Simulation summary

the intermediate in the aqueous cleavage of the Hf-N bond of Hf(OH)3-NH2 (a cluster model of the oxidised surface of a nitride of Hf) by F⁻, 3 further explicit waters, etchant at 1 mol/L, a path on which the metal first binds the new group; at this point: with the bond whole and a new group other than water on the metal by B3LYP-D4/C-PCM → d(Hf–N) for the bond to the leaving group 2.418 Å, d(Hf–F) of the new bond 2.037 Å, new bond–leaving group bond angle 80 degrees
bare TiN(100) slab, reaction [C4H7O]* + MoCl5 → Cl* + [C4H7O]MoCl4* at a full inhibitor layer of butanal (bound by butanal → C4H7O* + ½ H2; 5.6 per nm²), 1.78 nm² supercell by optB88-vdW//r2SCAN+rVV10 (remark: not checked against measurements; the top may be a constrained point on the way into the layer) → transition-state energy relative to the separated reactants 0.16 eV
SiH4 adsorbed on α-quartz SiO2(10-10) with 7.6 vicinal silanols per nm², molecularly adsorbed at 0.76 per nm² by RPBE-D3//r2SCAN+rVV10 (remark: the same calculation in r2SCAN+rVV10 missed its lab check) → energy of adsorption, negative when adsorption is favorable -0.18 eV
fragmentation of CCHCHCHC* into surface-bound CHCHCHC and C on the silicon/titanium-terminated (131) plane of C54 TiSi2 (unit cell with a < b < c) by optB88-vdW//rev-vdW-DF2 (remark: the same calculation in rev-vdW-DF2 missed its lab check) → activation barrier relative to the adsorbed reactant 1.71 eV
amorphous multicomponent oxide with In, Ga and Zn cations in a mole ratio of 1:3:2, O atom (bonded to 1 In, 1 Ga and 1 Zn at 1.85 to 2.10 Å), sample 1, generated by quenching, no defect introduced by r²SCAN (remark: such values missed their lab check; a learned potential made the glass) → C_Q (e²qQ/h) of ¹⁷O 5.11 MHz, asymmetry η_Q of the quadrupole coupling tensor 0.27
Ru(CH3)* + O* → Ru(CH2)* + OH* on Ru(0001) by RPBE//rev-vdW-DF2 (remark: this method puts whole depositions too far uphill) → Δ_rE for separately adsorbed species 0.89 eV
Si–Si bond rupture in aqueous medium with OH⁻ as the etching species (silicon represented by the cluster SiH2(OH)–SiH3), 3 additional explicit water molecules, 1 M etchant, associative mechanism by ωB97M-V/SMD//B3LYP-D4 (remark: this method missed its lab check) → Gibbs free energy change from the separated reactants to the product complex at 25 °C -115.0 kJ mol⁻¹
gas-phase reaction GeCl3(NMe2) → GeCl2(NMe2) + Cl by PBE0-D3(BJ) → bond dissociation enthalpy at 298 K 358.7 kJ mol⁻¹, ΔS_rxn at 298 K and 1 bar 143 J/(mol K)
beta-Ga2O3 [C2/m], Ge replacing Ga, charge +1, on the Ga site with 4 O at 1.84 to 1.87 Å, atom: O with 1 Ge at 1.77 Å and 2 Ga at 1.88 to 2.02 Å, 1.8 Å from the defect by PBEsol ΔSCF on r2SCAN geometries (remark: such values missed their lab check) → ΔE_B(O 1s) relative to the same site in the perfect lattice 1.01 eV, O 1s XPS chemical shift vs. the mean of all oxygen sites in the defect-free crystal 1.12 eV
ZrO2 in the tetragonal P42/nmc structure with Lu replacing 18.8% of the cations, charge-balanced by vacancies on 4.69% of the O sites, fully relaxed Zr26Lu6O61 supercell, one special quasi-random structure by LDA (remark: the same calculation in r2SCAN+rVV10 missed its lab check; nearer to cubic than to tetragonal) → tr(ε^S)/3 (static, relative) 29.5, lowest principal low-frequency permittivity at constant strain, electronic plus ionic 27.3, intermediate principal value of the clamped static dielectric tensor 29.2, largest principal static ε_r at constant strain 31.9
perovskite SrTiO3, (111) film clamped to the lattice of LaNiO3, space group C2/m, pseudocubic axes a ≤ b ≤ c by LDA (remark: the same calculation in r2SCAN+rVV10 missed its lab check; r2SCAN+rVV10 missed a lab check of how strain shifts anatase's soft mode; omits the quantum motion that keeps real SrTiO3 non-polar) → frequency of the a-polarised soft phonon 115 1/cm, frequency of the soft mode polarized along b 115 1/cm, c-axis soft-mode frequency 115 1/cm, relative contribution of the soft mode to the lattice dielectric constant along a 0.58, fraction of the b-axis ionic permittivity due to the soft mode 0.31, relative contribution of the soft mode to the lattice dielectric constant along c 0.31
Cl on O's site in amorphous In-Ga-Zn oxide (In:Ga:Zn = 5:1:6), mean over sites by HSE06 (relaxed in HSE06) (remark: a learned potential made the glass; not checked against measurements) → ΔE_rxn of O vacancy filling (½Cl2 reference, charge 0 → +1, E_F = E_C, negative when favored) -1.66 eV, ΔE_rxn of O vacancy filling (½Cl2 reference, charge +2 → +1, E_F = E_C, negative when favored) -1.51 eV
substitutional Cl at the O site in a-InGaZnO with In:Ga:Zn = 10:1:1, mean over sites, E_F = E_CBM, vs. ½Cl2 and ½O2 by DD-PBE0 (remark: a learned potential made the glass; not checked against measurements; the sites that gave a value needn't be typical; some sites trap no further electrons; some of its traps are shallow in r2SCAN, and may ionise in a larger cell) → formation energy of the defect in the -1 charge state 2.68 eV
Si(001) with an overlayer of SiO2 (model 2), interstitial H (charge -1; 9.1 Å into the Si from the interface; nearest its centre are H at 0.0 Å, Si at 1.7 Å and Si at 2.4 Å) in a stack by PBEsol on HSE06 geometries (remark: atoms' shifts narrowly missed their lab check; one small model of the interface) → initial-state Si 2p BE with the defect minus that without it, for one atom 1.7 Å from the defect center -0.43 eV, initial-state Si 2p BE with the defect minus that without it, for one atom 2.4 Å from the defect center -0.34 eV, mean defect-induced chemical shift of the silicon 2p binding energy (initial state, 2 atoms at 2.5 Å from the defect centre) -0.35 eV, mean defect-induced chemical shift of the silicon 2p binding energy (initial state, 3 atoms at 2.6 Å from the defect centre) -0.45 eV, mean defect-induced chemical shift of the silicon 2p binding energy (initial state, 3 atoms at 2.9 Å from the defect centre) -0.29 eV, initial-state Si 2p BE with the defect minus that without it, for one atom 4.2 Å from the defect center -0.52 eV
gaseous RuBr3⁺, triplet, cation of: ruthenium tribromide by B2GP-PLYP-D3(BJ)//ωB97X-D3(BJ) (remark: the singlet is spin-contaminated, so the true gap is probably about twice this; a ground state's spin is unsure) → ΔE_elec(singlet − triplet) 0.22 eV
4H-SiC, O in an interstitial position neighboring N in an interstitial position, 4H polytype, charge +1, on the C site with 4 Si at 1.89 Å, atom: Si with 1 N at 1.63 Å, 1 O at 1.73 Å and 2 C at 1.78 Å, 1.6 Å from the defect by r2SCAN ΔSCF (remark: such values missed their lab check; the frozen core may make Si's shifts 10 to 20% too large) → ΔE_B(Si 2p) relative to the same site in the perfect lattice 0.93 eV, Si 2p XPS chemical shift vs. the mean of all silicon sites in the defect-free crystal 0.95 eV, initial-state Si 2p binding-energy shift with respect to the corresponding site in the pristine crystal 0.66 eV, final-state term of the Si 2p CLS (referenced to the equivalent site in the defect-free bulk) 0.27 eV
hydrogen-passivated Ge(100)-2×1 surface with one hydrogen atom on each dimer atom, etch step (*Ge)2(*GeH)GeF + HF(g) + HF(g) → (*Ge)2GeF2 + *GeH2 + HF(g) (HF breaking the Ge-Ge dimer bond, with a second HF as the proton's relay), 1.28 nm² surface cell by HSE06-D3(BJ)//r2SCAN+rVV10 (remark: its k-points omit Γ, so the gap may be too wide) → theoretical electronic gap of the starting thin slab model, counting surface states 1.75 eV, E_HOMO (slab, before reaction, vs. vacuum) -5.41 eV, lowest unoccupied level of the slab relative to the vacuum level before reaction -3.66 eV, theoretical thin-slab energy gap at the reaction saddle point, taking surface states into account 1.60 eV, theoretical band gap E_g of the thin slab after reaction (surface states included, any gas-phase product removed) 1.83 eV, vacuum-aligned highest occupied level of the product slab, free of gaseous products -5.45 eV
decomposition of surface-bound CH3CH2CH2CH2 to surface-bound CH3CH2CH2CH and hydrogen adatom on Co(0001) by harmonic transition-state theory on rev-vdW-DF2 (remark: this method missed its lab check on barriers) → log10 of the forward rate constant in s⁻¹ at 200 °C 8.7, log10 of the forward rate constant in s⁻¹ at 300 °C 9.5, log10 of the forward rate constant in s⁻¹ at 400 °C 10.1, log10 of the reverse rate coefficient in s⁻¹ per surface site at 300 °C, for unit coverages of the reacting species 7.7
gaseous ZrF2(NMe2)⁺, singlet, cation of: (dimethylamido)difluorozirconium by ωB97X-D3(BJ) → Hirshfeld charge of the zirconium atom 1.28 e, Hirshfeld charge on each F atom -0.22 e, Hirshfeld charge of the dimethylamido group 0.17 e
wurtzite GaN, P replacing N neighboring Fe replacing Ga, charge +1, C3v symmetry, local vibrational mode: the highest of 2, mainly a stretch of Fe-P, in a phonon gap by r²SCAN (remark: its lab check passed, but had no case like this) → harmonic wavenumber 428 1/cm
gas-phase reaction AuMe3(PF3) → AuMe3 + PF3 by ωB97M(2)//PBE0-D3(BJ) (remark: this method missed its lab check) → bond dissociation enthalpy at 298 K 114.2 kJ mol⁻¹
Sb in place of one Mo atom 2.3 Å below the stepped Mo(321) surface by RPBE on rescaled rev-vdW-DF2 geometries (remark: the same calculation in rev-vdW-DF2 missed its lab check on pure metals) → substitution energy of Sb for Mo (Sb referenced to gas-phase SbH3 minus 3/2 H2, Mo to solid Mo) 0.12 eV, ΔE_seg (this site minus the equivalent site at 4.0 Å depth) 0.21 eV
isolated neutral C–Cs atom pair, lowest-lying state found, measured from the free-atom dissociation limit by scalar-relativistic LDA (remark: not checked against measurements) → interatomic potential energy U(r) at r = 0.45 Å 937.7 eV, interatomic potential energy U(r) at r = 0.5 Å 699.1 eV, interatomic potential energy U(r) at r = 0.6 Å 402.3 eV, interatomic potential energy U(r) at r = 0.7 Å 245.1 eV, interatomic potential energy U(r) at r = 0.8 Å 157.1 eV, interatomic potential energy U(r) at r = 0.9 Å 103.2 eV
gas-phase dissociative electron attachment e⁻ + ZnMe(GeH3) → ZnMe + GeH3⁻ by B2GP-PLYP-D3(BJ)//ωB97X-D3(BJ) (remark: not checked against measurements) → 0 K thermochemical threshold energy 1.39 eV
NF3 on β-Si3N4(0001) (6.0 F/nm², 6.0 NH/nm²), molecularly adsorbed at 0.67 per nm² by r2SCAN+rVV10 → closest-contact distance between adsorbate F and surface H atoms not bonded to each other 2.44 Å, largest-magnitude change in F-N bond length on adsorption (signed) -0.002 Å
a 6-atom Ru cluster on monolayer 1T-SnS2, lowest form found, unreacted with the surface by PBEsol (remark: the same calculation in r2SCAN+rVV10 missed its lab check; a larger cell may hold a lower, longer shape; rests on an intact structure that is metastable against reacting with the surface) → energy per atom to break the cluster up completely into isolated adatoms on the surface -0.22 eV, energy per metal atom referenced to the bulk phase of the metal 1.82 eV, mean adsorption energy per atom relative to free atoms (positive = exothermic) 5.95 eV
bare W(110), C atom (bonded to H and 2 C, and to 2 W of the surface; C-C 1.46 to 1.47 Å, C-surface W 2.43 to 2.45 Å; one of 2 alike) of intact adsorbed PhSH, coverage 0.88 per nm² by r2SCAN on r2SCAN+rVV10 geometries (remark: at best metastable, as a reacted form is lower) → Q_Bader of C (ground state) -0.29 e, C Bader charge (core-hole state, incl. hole charge) -1.21 e, gain in QTAIM electron population of the adsorbate due to the core hole (exaggerates the charge transfer) 0.84, initial-state ΔBE(C 1s) range across like atoms (max − min) 0.20 eV
an adlayer of RuCp on Al-terminated RuAl(100), 1.07 nm² cell by r2SCAN+rVV10//rev-vdW-DF2 (remark: not checked against measurements; at best metastable in rev-vdW-DF2; a forced packing, past saturation) → average formation energy per adsorbate at a coverage of 4.7 nm⁻², relative to bulk Ru and gas-phase CH4 and H2 6.58 eV
reaction 2 NH2* → NH3* + NH* on Hf/N-terminated HfN(100) by optB88-vdW//rev-vdW-DF2 (remark: the same calculation in rev-vdW-DF2 missed its lab check; the program warned about an electronic state; the top lies below the separated reactants or products) → activation energy relative to the separately adsorbed reactants 0.75 eV
the gas-phase reaction Ga(tBu)3 + HF → Ga(tBu)2F + isobutane by ωB97M(2)//PBE0-D3(BJ) → enthalpy of reaction at 298 K -147.6 kJ mol⁻¹
N(CH3)2/β-Mo2N(001) (mixed Mo/N termination) by optB88-vdW//rev-vdW-DF2 (remark: the same calculation in rev-vdW-DF2 missed its lab check) → formation energy referenced to gas-phase CH4, NH3 and H2 0.71 eV
baddeleyite-type HfO2, H in an interstitial position neighboring W replacing Hf, charge -1, C1 symmetry, local vibrational mode: the 2nd highest of 2, a bend or wag of H across its bond to W by r²SCAN → proportion of the vibrational mode's kinetic energy localised on the hydrogen of the defect 0.96